First-principles data

Within WC, ScPdAs (F-43m, no. 216) is found to have a bulk modulus B of 120 GPa.

Within GGA-PBEsol, WMoIrAl (F-43m) is found to have a bulk modulus B of 273 GPa.

SnGeMnTe4 (Cm) was studied in GGA-PBEsol, where its bulk modulus B equals 38 GPa.

YRhTe (F-43m, no. 216) was studied in GGA-PBEsol, where its bulk modulus B equals 111 GPa.

YAl2GaN4 (Pmm2, no. 25) was studied in PET-OMAD-S (machine-learned potential), where its bulk modulus B equals 164 GPa.

Within GGA-PBEsol, Pb3Zn2S2Te3 (Cm, no. 8) is found to have a bulk modulus B of 25 GPa.

Within PET-OMat-S+D3(BJ) (machine-learned potential), ordered Cd0.6Zn0.4Se0.2Te0.8 (I-4m2, no. 119) is found to have a bulk modulus B of 45 GPa.

In4Al2NSb2As3 (Pm, no. 6) was studied in GGA-PBEsol, where its bulk modulus B equals 59 GPa.

SnPbInI7 (Cm, no. 8) was studied in GGA-PBEsol, where its bulk modulus B equals 13 GPa.

Within GGA-PBEsol, TaNbAu3 (Cmcm, no. 63) is found to have a bulk modulus B of 197 GPa.

Within EAM (force field), Ti2AlAg (P4/mmm) is found to have a bulk modulus B of 85 GPa.

Within GGA-PBEsol, Ba2Ag2S3O (Fmmm, no. 69) is found to have a bulk modulus B of 60 GPa.